Computed values

* ZnO (hexagonal, P63mc) with 2.78% Mn occupancy on the Zn site (1.2×10²¹ cm⁻³), periodic array of neutral dopants, at the undoped r2SCAN lattice, no spin-orbit coupling: DFT (r2SCAN) (remark: not checked against measurements; one dopant per cell can't show mixed charge states) ratio of free-carrier concentration in the host bands to dopant concentration 0.00
* 2H-MoS2:Cl (P63/mmc, [Cl] = 7.7×10²⁰ cm⁻³, 2.08% of S sites), bulk layered crystal, periodic array of neutral dopants, at the undoped r2SCAN+rVV10 lattice, site symmetry m, no spin-orbit coupling: r²SCAN on r²SCAN+rVV10 geometries (remark: not checked against measurements; another form is close in energy, and other methods may prefer it; one dopant per cell can't show mixed charge states) ratio of free-carrier concentration in the host bands to dopant concentration 0.00
* β-Ga2O3 (C2/m) with As on 8.33% of the Ga sites (3.2×10²¹ cm⁻³), periodic array of neutral dopants, site beside 6 O, at the undoped r2SCAN lattice, site symmetry m, no spin-orbit coupling: TASK on r²SCAN geometries (remark: not checked against measurements; one dopant per cell can't show mixed charge states) ratio of free-carrier concentration in the host bands to dopant concentration 0.00
* Mo-substituted α-Ga2O3 (R-3c) ([Mo] = 2.6×10²¹ cm⁻³, 6.25% of Ga sites), periodic array of neutral dopants, at the undoped r2SCAN lattice, no spin-orbit coupling: TASK on r²SCAN geometries (remark: not checked against measurements; one dopant per cell can't show mixed charge states) ratio of free-carrier concentration in the host bands to dopant concentration 0.00
* GaAs (F-43m) with Hf on 6.25% of the Ga sites (1.4×10²¹ cm⁻³), periodic array of neutral dopants, at the undoped r2SCAN lattice, no spin-orbit coupling: DFT (r2SCAN) (remark: not checked against measurements; one dopant per cell can't show mixed charge states) ratio of free-carrier concentration in the host bands to dopant concentration 0.00
* cubic ZnS (F-43m) doped with In on 3.12% of the Zn sites (8.0×10²⁰ cm⁻³), periodic array of neutral dopants, at the undoped r2SCAN lattice, no spin-orbit coupling: LAK on r²SCAN geometries (remark: not checked against measurements; one dopant per cell can't show mixed charge states) ratio of free-carrier concentration in the host bands to dopant concentration 0.00
* Si3Ge (space group P-4m2) in which O replaces 6.25% of the Ge atoms (7.5×10²⁰ cm⁻³), ordered alloy, periodic array of neutral dopants, at the undoped r2SCAN lattice, site symmetry mm2, no spin-orbit coupling: TASK on r²SCAN geometries (remark: not checked against measurements; one dopant per cell can't show mixed charge states) ratio of free-carrier concentration in the host bands to dopant concentration 0.00
* InP (space group F-43m) doped with 6.1×10²⁰ cm⁻³ B occupying 3.12% of the In sublattice, periodic array of neutral dopants, at the undoped r2SCAN+rVV10 lattice, no spin-orbit coupling: HSE06 on r²SCAN geometries (remark: not checked against measurements) ratio of free-carrier concentration in the host bands to dopant concentration 0.00, calculated E_g (undoped host) 1.393 eV, calculated HOMO–LUMO gap of the doped supercell over the sampled k-points 1.242 eV
* AlN (hexagonal, P63mc) with 2.78% Ga occupancy on the Al site (1.3×10²¹ cm⁻³), periodic array of neutral dopants, at the undoped r2SCAN lattice, no spin-orbit coupling: HSE06 on r²SCAN geometries (remark: not checked against measurements) ratio of free-carrier concentration in the host bands to dopant concentration 0.00, calculated E_g (undoped host) 5.582 eV, calculated HOMO–LUMO gap of the doped supercell over the sampled k-points 5.518 eV
* 3C polytype of SiC (F-43m) with titanium substituting for 6.25% of the silicon at a dopant density of 3.0×10²¹ cm⁻³, periodic array of neutral dopants, at the undoped r2SCAN lattice, no spin-orbit coupling: DFT (r2SCAN) (remark: not checked against measurements) ratio of free-carrier concentration in the host bands to dopant concentration 0.00
* 2H-MoS2:Te (P63/mmc, [Te] = 7.7×10²⁰ cm⁻³, 2.08% of S sites), bulk layered crystal, periodic array of neutral dopants, at the undoped r2SCAN+rVV10 lattice, no spin-orbit coupling: r²SCAN on r²SCAN+rVV10 geometries (remark: not checked against measurements) ratio of free-carrier concentration in the host bands to dopant concentration 0.00
* heavily doped Ge (Fd-3m) with Pb substituting for 0.781% of the host atoms (3.4×10²⁰ cm⁻³), periodic array of neutral dopants, at the undoped r2SCAN lattice, no spin-orbit coupling, conduction band edge taken at L: TASK on r²SCAN geometries (remark: not checked against measurements) ratio of free-carrier concentration in the host bands to dopant concentration 0.00
* GaN (hexagonal, P63mc) with 6.25% Sn occupancy on the N site (2.7×10²¹ cm⁻³), periodic array of neutral dopants, at the undoped r2SCAN lattice, no spin-orbit coupling: TASK on r²SCAN geometries (remark: not checked against measurements; one dopant per cell can't show mixed charge states) ratio of free-carrier concentration in the host bands to dopant concentration 0.00
* ZnO (hexagonal, P63mc) with 2.78% Re occupancy on the Zn site (1.2×10²¹ cm⁻³), periodic array of neutral dopants, at the undoped r2SCAN lattice, site symmetry 1, no spin-orbit coupling: DFT (r2SCAN) (remark: not checked against measurements; another form is close in energy, and other methods may prefer it; one dopant per cell can't show mixed charge states) ratio of free-carrier concentration in the host bands to dopant concentration 0.00
* heavily Pb-doped 4H-SiC (P6_3mc) with 6.25% substitution on the Si sublattice (3.0×10²¹ cm⁻³), periodic array of neutral dopants, site beside 4 C (hexagonal), at the undoped r2SCAN lattice, site symmetry 3m, no spin-orbit coupling: DFT (r2SCAN) (remark: not checked against measurements; another form is close in energy, and other methods may prefer it) ratio of free-carrier concentration in the host bands to dopant concentration 0.00
* Hf_Ti-doped cubic SrTiO3 (Pm-3m) at 6.25% Ti-site occupancy (1.0×10^21 cm^-3), periodic array of neutral dopants, at the undoped r2SCAN lattice, no spin-orbit coupling: TASK on r²SCAN geometries (remark: not checked against measurements; forms that distort the whole host were lower) ratio of free-carrier concentration in the host bands to dopant concentration 0.00
* 4H-SiC (P63mc) with S on 6.25% of the Si sites (3.0×10²¹ cm⁻³), periodic array of neutral dopants, site beside 4 C (quasi-cubic), at the undoped r2SCAN lattice, site symmetry m, no spin-orbit coupling: DFT (r2SCAN) (remark: not checked against measurements; one dopant per cell can't show mixed charge states) ratio of free-carrier concentration in the host bands to dopant concentration 0.00
* GaN (hexagonal, P63mc) with 2.78% Mn occupancy on the Ga site (1.2×10²¹ cm⁻³), periodic array of neutral dopants, at the undoped r2SCAN lattice, site symmetry 3m, no spin-orbit coupling: LAK on r²SCAN geometries (remark: not checked against measurements; one dopant per cell can't show mixed charge states) ratio of free-carrier concentration in the host bands to dopant concentration 0.00
* heavily Zn-doped 4H-SiC (P6_3mc) with 2.78% substitution on the Si sublattice (1.3×10²¹ cm⁻³), periodic array of neutral dopants, site beside 4 C (hexagonal), at the undoped r2SCAN lattice, site symmetry 3m, no spin-orbit coupling: LAK on r²SCAN geometries (remark: not checked against measurements; another form is close in energy, and other methods may prefer it; one dopant per cell can't show mixed charge states) ratio of free-carrier concentration in the host bands to dopant concentration 0.00
* 2H-WS2:Si (P63/mmc, [Si] = 7.7×10²⁰ cm⁻³, 2.08% of S sites), bulk layered crystal, periodic array of neutral dopants, at the undoped r2SCAN+rVV10 lattice, no spin-orbit coupling: r²SCAN on r²SCAN+rVV10 geometries (remark: not checked against measurements; one dopant per cell can't show mixed charge states) ratio of free-carrier concentration in the host bands to dopant concentration 0.00
* InGaZnO4 (R3m) with Se on 11.1% of the Ga sites (1.4×10²¹ cm⁻³), crystal with Ga and Zn in separate layers, periodic array of neutral dopants, at the undoped r2SCAN lattice, site symmetry m, no spin-orbit coupling: LAK on r²SCAN geometries (remark: not checked against measurements; another form is close in energy, and other methods may prefer it; one dopant per cell can't show mixed charge states) ratio of free-carrier concentration in the host bands to dopant concentration 0.00
* B-doped In2O3 (Ia-3, 6.25% of In sites substituted, 1.9×10²¹ cm⁻³), periodic array of neutral dopants, site beside 6 O, at the undoped r2SCAN lattice, site symmetry 1, no spin-orbit coupling: LAK on r²SCAN geometries (remark: not checked against measurements; another form is close in energy, and other methods may prefer it) ratio of free-carrier concentration in the host bands to dopant concentration 0.00
* GaN (hexagonal, P63mc) with 6.25% P occupancy on the N site (2.7×10²¹ cm⁻³), periodic array of neutral dopants, at the undoped r2SCAN lattice, no spin-orbit coupling: HSE06 on r²SCAN geometries (remark: not checked against measurements) ratio of free-carrier concentration in the host bands to dopant concentration 0.00, calculated E_g (undoped host) 3.199 eV, calculated HOMO–LUMO gap of the doped supercell over the sampled k-points 2.380 eV
* 4H-SiC (P63mc) with Mg on 1.56% of the Si sites (7.6×10²⁰ cm⁻³), periodic array of neutral dopants, site beside 4 C (quasi-cubic), at the undoped r2SCAN lattice, site symmetry 3m, no spin-orbit coupling: LAK on r²SCAN geometries (remark: not checked against measurements; another form is close in energy, and other methods may prefer it; one dopant per cell can't show mixed charge states) ratio of free-carrier concentration in the host bands to dopant concentration 0.00